Calculated properties

Crystal & Space group & Functional & Result \\
\hline
RuAl & P4/mmm & HSE & DOS within ~0.2 eV of E$_{F}$ 0.627 states/eV per atom; average Fermi velocity 6.614 10⁵ m/s \\
SrCaNi2Si2 & P4mm & HSE & volume per atom 20.0 A^3/atom \\